Calculated properties

Task: estimate the a collision-limit estimate on PBE0-D3(BJ) with Lindemann falloff result for the gas-phase reaction CH3C(CH2)NH2 → CH2C(CH2)NH2 + H (remark: not checked against measurements).
Answer: log10 of an upper bound on the rate constant in s⁻¹ (300 °C, in 100 Pa of N2) -16.3

Q: What does a collision-limit estimate on ωB97M(2)//PBE0-D3(BJ) with Lindemann falloff give for the gas-phase reaction SiCl3OC(CH3)(CHC(CH3)(O)) → SiCl3OC(CH3)(CHCO) + CH3 (remark: not checked against measurements)?
A: The log10 of an upper bound on the rate constant in s⁻¹ (300 °C, in 100 Pa of N2) is -14.7.

Q: What does a collision-limit estimate on ωB97M(2)//PBE0-D3(BJ) with Lindemann falloff give for the gas-phase reaction MoOI2 → MoI2 + O (remark: not checked against measurements)?
A: The log10 of an upper bound on the rate constant in s⁻¹ (300 °C, in 100 Pa of N2) is -46.2.

Q: What does a collision-limit estimate on CCSD(T)//PBE0-D3(BJ) with Lindemann falloff give for the gas-phase reaction Al(N(CH3)2)2(acac) → Al(N(CH3)2)(CH3N)(acac) + CH3 (acac: acetylacetonate) (remark: not checked against measurements)?
A: The log10 of an upper bound on the rate constant in s⁻¹ (300 °C, in 100 Pa of N2) is -13.1.

Q: What does a collision-limit estimate on ωB97M(2)//PBE0-D3(BJ) with Lindemann falloff give for the gas-phase reaction CH3C(CH3)2CH3 → CH3C(CH2)(CH3)CH3 + H (remark: not checked against measurements)?
A: The log10 of an upper bound on the rate constant in s⁻¹ (300 °C, in 100 Pa of N2) is -20.8.

Task: estimate the a collision-limit estimate on ωB97M(2)//PBE0-D3(BJ) with Lindemann falloff result for the gas-phase reaction Al(EtCp)I2 → Al(EtCp)I + I (remark: not checked against measurements).
Answer: log10 of an upper bound on the rate constant in s⁻¹ (300 °C, in 100 Pa of N2) -11.8

Q: What does a collision-limit estimate on ωB97M-V//PBE0-D3(BJ) with Lindemann falloff give for the gas-phase reaction SiI3OC(CH3)(CHC(CH3)(O)) → SiI2OC(CH3)(CHC(CH3)(O)) + I (remark: not checked against measurements)?
A: The log10 of an upper bound on the rate constant in s⁻¹ (300 °C, in 100 Pa of N2) is 4.8.

Q: What does transition-state theory on r2SCAN-D4//PBE0-D3(BJ) with Lindemann falloff give for the gas-phase reaction Al(iPr-amd)Cl2 → Al(CH3)Cl2 + CH3CH(CH3)NC(CH3)NCHCH3 (iPr-amd: N,N'-diisopropylacetamidinate) (remark: the same calculation in ωB97M-V missed its lab check on main-group rates; the saddle lies below the separated products; a bond opens before this saddle, over an unknown barrier)?
A: The log10 of an upper bound on the rate constant in s⁻¹ (300 °C, in 100 Pa of N2) is -9.3.

Q: What does a collision-limit estimate on ωB97M-V//PBE0-D3(BJ) with Lindemann falloff give for the gas-phase reaction Ru(CH3)Cp(CO)2 → RuCp(CO)2 + CH3 (remark: not checked against measurements)?
A: The log10 of an upper bound on the rate constant in s⁻¹ (300 °C, in 100 Pa of N2) is -2.4.

Task: estimate the a collision-limit estimate on CCSD(T)//PBE0-D3(BJ) with Lindemann falloff result for the gas-phase reaction BHCl2 → BHCl + Cl (remark: not checked against measurements).
Answer: log10 of an upper bound on the rate constant in s⁻¹ (300 °C, in 100 Pa of N2) -32.9

Q: What does a collision-limit estimate on PBE0-D3(BJ) with Lindemann falloff give for the gas-phase reaction WOCl → WO + Cl (remark: not checked against measurements; spin-orbit coupling is treated only roughly; a ground state's spin is unsure)?
A: The log10 of an upper bound on the rate constant in s⁻¹ (300 °C, in 100 Pa of N2) is -32.1.

Task: estimate the a collision-limit estimate on CCSD(T)//PBE0-D3(BJ) with Lindemann falloff result for the gas-phase reaction MoO2Cl2 → MoOCl2 + O (remark: not checked against measurements).
Answer: log10 of an upper bound on the rate constant in s⁻¹ (300 °C, in 100 Pa of N2) -36.2